Calculated properties

CsYGeS3 (P21/m) was studied in r2SCAN+rVV10, where its mean Bader charge on cesium atoms equals 0.82 e, its mean Bader charge on yttrium atoms equals 2.02 e, its mean Bader charge on germanium atoms equals 0.75 e and its mean Bader charge on sulfur atoms equals -1.20 e. Mg3Sn2 (R-3c) was studied in DFT-r2SCAN, where its mean Bader charge on magnesium atoms equals 1.50 e and its mean Bader charge on tin atoms equals -2.24 e. Ac3NOSe2 (C2/m) was studied in r2SCAN+rVV10, where its mean Bader charge on actinium atoms equals 2.03 e, its mean Bader charge on oxygen atoms equals -1.45 e, its mean Bader charge on nitrogen atoms equals -1.85 e and its mean Bader charge on selenium atoms equals -1.40 e. Within DFT-r2SCAN, Ca2Pd8PtSr (R-3m) is found to have a mean Bader charge on strontium atoms of 1.42 e, a mean Bader charge on calcium atoms of 1.40 e, a mean Bader charge on palladium atoms of -0.42 e and a mean Bader charge on platinum atoms of -0.85 e. Mg4PdAg5 (C2/m) was studied in DFT-r2SCAN, where its mean Bader charge on magnesium atoms equals 1.56 e, its mean Bader charge on palladium atoms equals -1.49 e and its mean Bader charge on silver atoms equals -0.95 e. Within r2SCAN+U, LaTi11O20 (P-1) is found to have a mean Bader charge on lanthanum atoms of 2.25 e, a mean Bader charge on titanium atoms of 2.17 e and a mean Bader charge on oxygen atoms of -1.31 e. C10H17Cl5ORuS2 (P-1) was studied in r2SCAN+rVV10, where its mean Bader charge on ruthenium atoms equals 0.91 e, its mean Bader charge on hydrogen atoms equals 0.07 e, its mean Bader charge on carbon atoms equals 0.10 e, its mean Bader charge on oxygen atoms equals -1.22 e, its mean Bader charge on sulfur atoms equals 0.02 e and its mean Bader charge on chlorine atoms equals -0.37 e. Ca2CuIrO6 (P-1) was studied in r2SCAN+U, where its mean Bader charge on calcium atoms equals 1.62 e, its mean Bader charge on copper atoms equals 1.26 e, its mean Bader charge on iridium atoms equals 2.25 e and its mean Bader charge on oxygen atoms equals -1.13 e. Within DFT-r2SCAN, CuAu4Zn2Ge (R-3m) is found to have a mean Bader charge on copper atoms of 0.36 e, a mean Bader charge on gold atoms of -0.51 e, a mean Bader charge on zinc atoms of 0.66 e and a mean Bader charge on germanium atoms of 0.37 e. B2Mo2Ru (Pnnm) was studied in DFT-r2SCAN, where its mean Bader charge on molybdenum atoms equals 0.84 e, its mean Bader charge on ruthenium atoms equals -0.38 e and its mean Bader charge on boron atoms equals -0.65 e. GaSb4F13 (I-4) was studied in DFT-r2SCAN, where its mean Bader charge on gallium atoms equals 0.95 e, its mean Bader charge on antimony atoms equals 2.25 e and its mean Bader charge on fluorine atoms equals -0.76 e. Y2CrN3 (Immm) was studied in DFT-r2SCAN, where its mean Bader charge on yttrium atoms equals 1.99 e, its mean Bader charge on chromium atoms equals 1.25 e and its mean Bader charge on nitrogen atoms equals -1.74 e.